Calculations on a complex of Al-site Mg and Al-site Zr in w-AlN (charge +1, spin 1/2, about Cs symmetry, nucleus: N with 3 Al at 1.91 Å and 1 Mg at 2.18 Å, with the most spin) with HSE06 yield a ¹⁴N Fermi contact hyperfine constant of 17.1 MHz, a ¹⁴N anisotropic hyperfine constant b (A∥ = a + 2b) of 31.0 MHz, a ¹⁴N NQCC of 5.16 MHz, a η_EFG of 0.01, a spin-up minus spin-down electron count in the atom's Voronoi cell of 0.652 electrons and a s-projected spin magnetization within the atom's PAW sphere of 0.015 electrons.